Simulation summary

r2SCAN predicts that a magnesium dopant on a scandium site (site 3 of 3) in yttrium scandium aluminum nitride (YSc3AlN5) (Cm) (site fraction 1/9) has a ΔE_sub of 3.56 eV.
PBE predicts that the (1 0 0) surface plane of palladium bismuth antimonide (PdBiSb) (P-1) (8.0 Å slab) has a surface energy γ of 0.56 J m-2.